Calculated properties

| compound | space group | system | theory | remark | result |
|---|---|---|---|---|---|
| Zn$_{2}$Mg$_{2}$SeTe$_{3}$ | P-4m2, #115 | - | PBEsol | - | atomic volume 29.0 Å³ per atom |
| K2CaHfSe4 | P2/m | - | r2SCAN | - | heat of formation -1.75 eV per atom |
| GaZnFe$_{4}$N$_{2}$ | P-6m2, #187 | - | HSE06 | doubtful: the cell isn't fully relaxed | atomic volume 11.3 Å³ per atom |
| Lu2WMo | P4mm | -2% biaxial strain in the (100) plane | r2SCAN | - | unit cell dimension c 7.851 angstrom; crystal density 12.52 g cm⁻³; mean nearest-neighbour distance 2.825 angstrom; smallest first-neighbour distance of lutetium 2.961 angstrom; longest Lu bond length in the first coordination shell 3.580 angstrom; relative change in the (100) interplanar spacing 0.864 % |